DFT results

formula, system, method, remark, "reactive chemisorption energy, gas-phase reference (negative = exothermic) [eV]"
H2S + bare diamond(100)-(2×1) symmetric-dimer system, "coverage 0.99 per nm², reacted: split into SH (on C) and H (on C), 1 S-H bond opened", ωB97M-V//r²SCAN+rVV10, the same calculation in r2SCAN+rVV10 missed its lab check; other products may be lower, -2.57